DFT results

[HSE] regular As-As bond near the Al2O3/As-terminated In0.5Ga0.5As(001) interface, 1.2 Å into the In0.5Ga0.5As from interface 1, the upper As-terminated (001) face of In0.5Ga0.5As against Al2O3, total charge 0, reaction: among the atoms of As-As + NH3, a step that breaks As-Al, O-Al and N-H and forms As-H (remark: one path at one site in one model; the products have a lower arrangement; not checked against measurements): energy of the final state relative to the neutral site alone and NH3 in the gas = 0.22 eV